Calculated properties

amorphous W70Si19Ti11 / r2SCAN meta-GGA (remark: a learned potential made the glass; some cells are partly ordered) / specific heat capacity in the harmonic approximation at 500 K 0.174 J g⁻¹ K⁻¹ / specific heat capacity in the harmonic approximation at 600 K 0.175 J g⁻¹ K⁻¹
amorphous B0.52Si0.48O1.74 / r²SCAN+rVV10 (remark: a learned potential made the glass) / specific heat capacity in the harmonic approximation at 100 K 0.298 J g⁻¹ K⁻¹ / specific heat capacity in the harmonic approximation at 150 K 0.448 J g⁻¹ K⁻¹ / specific heat capacity in the harmonic approximation at 200 K 0.580 J g⁻¹ K⁻¹ / specific heat capacity in the harmonic approximation at 250 K 0.696 J g⁻¹ K⁻¹ / specific heat capacity in the harmonic approximation at 300 K 0.796 J g⁻¹ K⁻¹ / specific heat capacity in the harmonic approximation at 400 K 0.958 J g⁻¹ K⁻¹